formula; symmetry; theory; mean electron mass [m_e]
BaP3; C2/m; r²SCAN+rVV10; 0.47
alpha-sodium metavanadate; C2/c; DFT-r2SCAN; 15.00